formula, symmetry, case, functional, remark, isotropic ²⁹Si hyperfine coupling a [MHz], axial ²⁹Si hyperfine coupling b (A∥ = a + 2b) [MHz]
diamond cubic Si, Fd-3m, "Al on Si's site next to interstitial O, charge 0, spin 1/2, about Cs symmetry, nucleus: Si with 4 Si at 2.35 to 2.36 Å, 3.64 Å from the atom with the most spin", HSE06, this charge is never the stable one; probably depends on the cell's size; sensitive to the k-mesh; the isotropic part lacks core polarization, -20.4, -7.40
β-Si3N4, P63/m, "interstitial Ta, charge 0, spin 1/2, about S6 symmetry, nucleus: Si with 4 N at 1.73 to 1.74 Å, 5.76 Å from the atom with the most spin, mean of 6 alike", PBEsol on HSE06 geometries, the isotropic part lacks core polarization, 0.75, -0.09
4H-SiC, P6₃mc, "vacancy–silicon complex (V_C–Si_C), 4H polytype, charge +1, spin 1/2, on the quasi-cubic site of C and the quasi-cubic site of C, about C1 symmetry, nucleus: Si with 3 C at 1.87 to 1.92 Å and 1 Si at 2.56 Å, 3.3 Å from the atom with the most spin", PBEsol on HSE06 geometries, the isotropic part lacks core polarization, -42.3, -6.24
α-quartz SiO2, P3221, "As on Si's site next to interstitial H, charge +1, spin 1/2, about C1 symmetry, nucleus: Si with 4 O at 1.60 to 1.65 Å, 3.19 Å from the atom with the most spin", DD-PBE0 on HSE06 geometries, this charge is never the stable one; the isotropic part lacks core polarization, -14.4, -1.48